DFT results

| Crystal | Symmetry | Case | Method | Result |
|---|---|---|---|---|
| Pb3Te4 | C2/m | - | PBEsol | Hill shear modulus 15.03 GPa; E_Hill 38.49 GPa; Poisson's ratio νH in the Hill approximation 0.281; polycrystalline longitudinal sound velocity 2.507 km/s; polycrystalline transverse sound velocity 1.384 km/s; Debye characteristic temperature from elastic data 141.4 K |
| Fe2YGe2 | I4/mmm | in the YPt2Ge2 lattice | r2SCAN | average nearest-neighbor distance 2.640 Å; average distance from the Fe site to its 4 nearest neighbors 2.480 Å |